PBEsol run on Ag2CuO4P (space group P1), +1.6% uniaxial strain along [001] finished: electron effective mass = 1.06 m_e
GFN1-xTB (tight binding) run on CdPb6STe6 (space group R3m), +0.5% biaxial strain in the (0001) plane finished: energy relative to the unstrained cell = 0.326 meV/atom, mean in-plane stress, positive in tension = 0.376 GPa
PET-OMat-S (machine-learned potential) run on CaZrSeO6 (space group P312) finished: bulk modulus = 96 GPa
PBEsol run on MgPd2Ta (space group Cmmm), on the lattice of MgZrPd2 finished: density of states within about 0.2 eV of the Fermi level = 0.690 states/eV per atom
PET-OMAD-S (machine-learned potential) run on Ge3Nb2SiTa4Zr2 (space group I4mm) finished: volume = 17 Å³/atom
HSE06 run on Mg3P2 (space group C2/m), -2.4% biaxial strain in the (001) plane finished: longest distance from Mg to its first shell of neighbours = 3.028 Å, strain normal to the (001) plane = 1.298 %
PBEsol run on Cr3Ni (space group Pm-3n) finished: formation energy = 0.1 eV/atom
PBEsol run on Al7As2Sb5 (space group R3m), at 4.5 GPa finished: calculated smallest direct gap = 0.559 eV